(010) Sr2FeTaO6 surface in No. 14, thickness t = 11.2 Å; r2SCAN+rVV10 (remark: not the ground state); maximum site-projected spin moment: 4.001 μ_B
(010) MnPt6Zn5 surface in No. 65, thickness t = 12.0 Å; PBEsol (remark: not the ground state); theoretical energy gap: 0.00 eV
Hf3Zr4N7 in No. 146, phosphorus on the nitrogen site (site 2 of 3), 1 out of 14; SCAN; density of states N(E) averaged over approximately EF ± 0.4 eV: 0.332 states/eV per atom
CaYAuGe in No. 216, aluminum on the germanium site, 1 out of 8; PET-OMat-S (machine-learned potential); substitution energy: 0.69 eV
La3Fe2Cu2Si4 in No. 71, neutral copper-on-lanthanum antisite (15-fold site), 33-atom supercell, referenced to the pure elements; r2SCAN+rVV10 (remark: doubtful: it includes the strain energy of another functional's geometry); formation energy E_f: 4.00 eV
ZrFe3Ge2 in P63/mmc; r2SCAN; a: 4.000 Å; lattice constant c: 12.62 Å
(11-20) YGaN2 surface in No. 156, thickness t = 7.0 Å; HSE06; theoretical direct band gap: 2.472 eV
Be2CuGaSe4 in I-42m, Co substituting for Cu, 1 in 4; PBEsol; theoretical electronic gap between occupied and empty levels: 0.000 eV